In4Se5S [I-4m2], Cu at an interstitial site (Cu_{i})
functional: r²SCAN+rVV10
volume that one added Cu atom takes up: 2.9 Å³
change of the cell's net moment with one Cu atom added: 0.00 μB

(001) Ti5ScN3 surface [C2/m]
functional: PBEsol
surface energy: 2.0 J/m²